compound & symmetry & system & method & result \\
\hline
niobium molybdenum sulfide Nb$_{3}$MoS$_{8}$ & R3m & - & rMS-RPBEl & electronic density of states near the Fermi level (within about 0.4 eV) 0.601 states/eV per atom \\
Ag$_{2}$SeS & Cm & - & PBEsol & electronic density of states near the Fermi level (within about 0.4 eV) 0.390 states/eV per atom; maximum zone-centre phonon frequency ω$_{max}$ of the modelled cell 269.9 1/cm; AgSe–AgS mixing energy (C2/m endmembers as reference) 0.253 meV per atom \\
intermetallic CrAg$_{5}$ & Cmmm & - & r²SCAN+rVV10 & electronic density of states near the Fermi level (within about 0.4 eV) 0.275 states/eV per atom; maximum site-projected spin moment 4.087 Bohr magnetons \\
In$_{2}$Ge$_{2}$Te$_{7}$ & Fd$\bar{3}$m & - & HSE06 & electronic density of states near the Fermi level (within about 0.4 eV) 0.672 states/eV per atom \\
NbRhCo2Ni2 & Imm2 & - & MS1 & electronic density of states near the Fermi level (within about 0.4 eV) 0.784 states/eV per atom; spin polarization ratio near the Fermi energy -35.02 %; maximum site-projected spin moment 1.726 Bohr magnetons \\
YScSeS & Cm & - & r2SCAN & electronic density of states near the Fermi level (within about 0.4 eV) 0.305 states/eV per atom; maximum zone-centre phonon frequency ω$_{max}$ of the modelled cell 344.7 1/cm; Sc$_{2}$SeS–Y$_{2}$SeS mixing energy (R3m endmembers as reference) 17.42 meV per atom \\
Mg$_{3}$Cu$_{3}$S$_{4}$Te$_{2}$ & P3m1 & at 2 GPa & rev-vdW-DF2 & electronic density of states near the Fermi level (within about 0.4 eV) 0.565 states/eV per atom \\
titanium iridium platinum germanide Ti$_{2}$IrPtGe$_{2}$ & P$\bar{4}$m2 & - & rSCAN & electronic density of states near the Fermi level (within about 0.4 eV) 0.840 states/eV per atom \\